Computed values

| Crystal | Symmetry | Method | ΔH_f [eV per atom] |
|---|---|---|---|
| orthorhombic InSc5Hf3 | Imm2, #44 | PBEsol | -0.04 |
| trigonal Zn2CdBe3Te6 | P3m1, #156 | PBEsol | -0.32 |